Formula & System & Method & Remark & Result \\
\hline
vacuum-separated ZrO$_{2}$ (100) slab containing 6 cation planes and constructed from the nonpolar orthorhombic structure (space group Pbcn) & 2 adsorbed H$_{2}$O per face per 29 Å² surface unit cell, indices based on a 5.0 × 5.6 × 5.2 Å unit cell & LDA on r2SCAN+rVV10 geometries & the same calculation in r2SCAN+rVV10 missed its lab check; the Pbcn crystal isn't quite a minimum & surface energy σ (mean of both faces, relative to the crystal and free H2O at 0 K) -0.41 J/m^2; E$_{ads}$ per H$_{2}$O on the clean slab (negative if exothermic) -2.339 eV \\
free-standing HfO$_{2}$(111) (cubic P-43m parent phase, thickness of 5 cation layers) & in-plane lattice relaxed, with areas as cut, bare, held to its symmetry & one-shot HSE06 on r2SCAN+rVV10 orbitals and geometries & not checked against measurements; keeps its phase only while its symmetry is held & surface energy σ (mean of both faces) 0.96 J/m^2; energy with respect to the bulk monoclinic (P21/c) phase 450.4 meV per cation \\